DFT results

At the HSE06 ΔSCF on r2SCAN+rVV10 geometries level, a C atom (in C10H28GeO2SbSi2; bonded to 3 H and C; one of 2 alike) of the adsorbed product of the step O-Ge(OEt)3* + Sb(SiMe3)3 → O-Ge(OEt)2(Sb(SiMe3)2)* + SiMe3(OEt) (earlier: Ge(OEt)4 binds at O-H and loses OEt as EtOH) on α-cristobalite SiO2 (101) with silanol number αOH = 4.9 nm⁻² (single silanols) (coverage 0.61 per nm²) (remark: its lab check passed, but had no case like this; the product may have lower forms; less sure, as electrons probably drifted into a level that the hole pulls down) shows a C 1s BE (vs. E_vac of the adsorbate-free surface, one-point calibration to experiment) of 290.33 eV.
According to HSE06 ΔSCF on r2SCAN+rVV10 geometries, a C atom (in C11H24N3Zr; bonded to H, 2 C and Zr) of reacted ZrCp(NMe2)3 (turned into C11H24N3Zr (with H from the slab, on Hf and O)) on hydroxylated m-HfO2(001) at a bridging OH coverage of 7.6 nm⁻² (coverage 0.95 per nm²) (remark: its lab check passed, but had no case like this; other products may be lower) has a C 1s BE (vs. E_vac of the adsorbate-free surface, one-point calibration to experiment) of 288.61 eV.